First-principles data

| Formula | Space group | Case | Functional | Remark | Result |
|---|---|---|---|---|---|
| monoclinic Sc3Te4 (110) | C2/m | 7.8 Å film | r²SCAN | - | nearest-neighbor distance averaged over all atoms 2.815 angstrom; film thickness measured between the outermost atomic centers 6.997 angstrom; min. internuclear distance 2.783 angstrom |
| monoclinic CuHg2InSe4 (010) | Cm | 8.4 Å film | r²SCAN | - | nearest-neighbor distance averaged over all atoms 2.486 angstrom; film thickness measured between the outermost atomic centers 7.047 angstrom; min. internuclear distance 2.333 angstrom |
| orthorhombic Au3Sb2 (010) | Pbam | 16.8 Å film | r²SCAN | - | nearest-neighbor distance averaged over all atoms 2.652 angstrom; film thickness measured between the outermost atomic centers 15.67 angstrom; min. internuclear distance 2.604 angstrom |
| cubic TiV2Mo (110) | F-43m | 8.6 Å film | r²SCAN | - | nearest-neighbor distance averaged over all atoms 2.517 angstrom; film thickness measured between the outermost atomic centers 6.572 angstrom; min. internuclear distance 2.393 angstrom |
| Fe2Pd8Au | - | (001) film, about 12 Å thick (on the ordered crystal's own axes), with Pt for the outermost Pd | GGA-PBEsol | - | nearest-neighbor distance averaged over all atoms 2.600 angstrom; height difference Δz between the highest and lowest atoms 11.09 angstrom; substituent–host NN distance in the slab 2.606 angstrom |
| SiO2 | - | (10-11) film, about 14 Å thick, with Se for the outermost O | GGA-PBEsol | - | nearest-neighbor distance averaged over all atoms 1.671 angstrom; height difference Δz between the highest and lowest atoms 13.55 angstrom; substituent–host NN distance in the slab 2.436 angstrom |
| cubic TaC (001) | - | 4.4 Å film | r²SCAN | - | nearest-neighbor distance averaged over all atoms 2.146 angstrom; film thickness measured between the outermost atomic centers 2.273 angstrom; min. internuclear distance 2.146 angstrom |
| Rh5Cu | C2/m | (110) surface, 10.2 Å film | r²SCAN | - | nearest-neighbor distance averaged over all atoms 2.577 angstrom; film thickness measured between the outermost atomic centers 8.879 angstrom; min. internuclear distance 2.531 angstrom |
| monoclinic LiTlCl4 | C2/m | sheet, 2 layers | HSE06+D3 | - | nearest-neighbor distance averaged over all atoms 2.492 angstrom; height difference Δz between the highest and lowest atoms 8.937 angstrom; mean spacing of neighbouring layers 5.982 angstrom |
| Mg2HgZnTe4 | P3m1 | (11-20) surface, 9.0 Å film | r²SCAN | - | nearest-neighbor distance averaged over all atoms 2.704 angstrom; film thickness measured between the outermost atomic centers 7.485 angstrom; min. internuclear distance 2.572 angstrom |
| orthorhombic LiSb3O4Cl2 (110) | Amm2 | 5.6 Å film | HSE | doubtful: the cell's symmetry or starting geometry may have kept it from a lower structure | nearest-neighbor distance averaged over all atoms 2.103 angstrom; film thickness measured between the outermost atomic centers 5.547 angstrom; min. internuclear distance 1.963 angstrom |
| hexagonal CsZnAs (11-20) | P-6m2 | 4.2 Å film | HSE | - | nearest-neighbor distance averaged over all atoms 2.756 angstrom; film thickness measured between the outermost atomic centers 3.888 angstrom; min. internuclear distance 2.315 angstrom |
| SrSn2Te3 | P-3m1 | (11-20) surface, 9.0 Å film | HSE | - | nearest-neighbor distance averaged over all atoms 3.005 angstrom; film thickness measured between the outermost atomic centers 7.004 angstrom; min. internuclear distance 2.944 angstrom |
| orthorhombic RbBeF3 (001) | P2_12_12_1 | 6.3 Å film | HSE | - | nearest-neighbor distance averaged over all atoms 1.789 angstrom; film thickness measured between the outermost atomic centers 3.911 angstrom; min. internuclear distance 1.502 angstrom |
| monoclinic RbO2 (010) | C2/c | 6.8 Å film | r²SCAN | - | nearest-neighbor distance averaged over all atoms 1.816 angstrom; film thickness measured between the outermost atomic centers 5.436 angstrom; min. internuclear distance 1.319 angstrom |
| monoclinic MgCdZnTe3 (010) | Cm | 6.7 Å film | HSE | - | nearest-neighbor distance averaged over all atoms 2.680 angstrom; film thickness measured between the outermost atomic centers 4.928 angstrom; min. internuclear distance 2.589 angstrom |
| orthorhombic V3W3Mo2 (010) | Immm | 8.7 Å film | r²SCAN | - | nearest-neighbor distance averaged over all atoms 2.623 angstrom; film thickness measured between the outermost atomic centers 6.528 angstrom; min. internuclear distance 2.606 angstrom |
| orthorhombic Zn5Se2Te3 (100) | Imm2 | 4.2 Å film | HSE | - | nearest-neighbor distance averaged over all atoms 2.468 angstrom; film thickness measured between the outermost atomic centers 2.853 angstrom; min. internuclear distance 2.383 angstrom |
| Rh2Ge | - | (100) film, about 11 Å thick, with Co for the outermost Rh | GGA-PBEsol | - | nearest-neighbor distance averaged over all atoms 2.460 angstrom; height difference Δz between the highest and lowest atoms 9.559 angstrom; substituent–host NN distance in the slab 2.415 angstrom |
| orthorhombic Pd2Se3 | Cmcm | sheet, 1 layer | HSE06+D3 | - | nearest-neighbor distance averaged over all atoms 2.413 angstrom; height difference Δz between the highest and lowest atoms 3.800 angstrom; lattice constant a 5.895 angstrom; unit-cell parameter b 6.023 angstrom |
| rhombohedral Fe2CoNi (11-20) | R3m | 7.4 Å film | r²SCAN | doubtful: the cells may differ in a second way, such as a distortion that only some of them made, so their differences needn't come from the stated change | nearest-neighbor distance averaged over all atoms 2.380 angstrom; film thickness measured between the outermost atomic centers 6.539 angstrom; min. internuclear distance 2.291 angstrom |
| rhombohedral NaRhSe2 (11-20) | R-3m | 5.7 Å film | r²SCAN | - | nearest-neighbor distance averaged over all atoms 2.571 angstrom; film thickness measured between the outermost atomic centers 4.327 angstrom; min. internuclear distance 2.410 angstrom |
| orthorhombic FeNi5 (010) | Cmmm | 20.8 Å film | GGA-PBEsol | - | nearest-neighbor distance averaged over all atoms 2.428 angstrom; film thickness measured between the outermost atomic centers 18.94 angstrom; min. internuclear distance 2.389 angstrom |
| tetragonal Rh4PtGa5 (110) | P4/mmm | 8.3 Å film | r²SCAN | - | nearest-neighbor distance averaged over all atoms 2.569 angstrom; film thickness measured between the outermost atomic centers 6.497 angstrom; min. internuclear distance 2.509 angstrom |
| monoclinic Ga4BNP4 (010) | Cm | 5.4 Å film | HSE | - | nearest-neighbor distance averaged over all atoms 2.011 angstrom; film thickness measured between the outermost atomic centers 4.338 angstrom; min. internuclear distance 1.419 angstrom |
| Hf2CuGe | - | (010) film, about 8 Å thick (on the ordered crystal's own axes), with Zn for the outermost Cu | GGA-PBEsol | - | nearest-neighbor distance averaged over all atoms 2.552 angstrom; height difference Δz between the highest and lowest atoms 6.097 angstrom; substituent–host NN distance in the slab 2.605 angstrom |
| orthorhombic Ba3CaMg (001) | Cmcm | 9.3 Å film | r²SCAN | - | nearest-neighbor distance averaged over all atoms 3.814 angstrom; film thickness measured between the outermost atomic centers 6.952 angstrom; min. internuclear distance 3.569 angstrom |
| tetragonal CoIn2 (101) | I4/mcm | 6.3 Å film | GGA-PBEsol | - | nearest-neighbor distance averaged over all atoms 2.570 angstrom; film thickness measured between the outermost atomic centers 4.665 angstrom; min. internuclear distance 2.512 angstrom |
| orthorhombic Ti3MoIr (001) | Cmcm | 6.6 Å film | r²SCAN | - | nearest-neighbor distance averaged over all atoms 2.598 angstrom; film thickness measured between the outermost atomic centers 4.366 angstrom; min. internuclear distance 2.559 angstrom |
| hexagonal RhNi3 (0001) | P6_3/mmc | 8.2 Å film | r²SCAN | - | nearest-neighbor distance averaged over all atoms 2.489 angstrom; film thickness measured between the outermost atomic centers 6.137 angstrom; min. internuclear distance 2.482 angstrom |
| TiCo | Pnma | (100) surface, 5.2 Å film | r²SCAN | - | nearest-neighbor distance averaged over all atoms 2.388 angstrom; film thickness measured between the outermost atomic centers 4.199 angstrom; min. internuclear distance 2.374 angstrom |
| Ga-III (100) | - | 11.2 Å film | r²SCAN | - | nearest-neighbor distance averaged over all atoms 2.804 angstrom; film thickness measured between the outermost atomic centers 9.682 angstrom; min. internuclear distance 2.798 angstrom |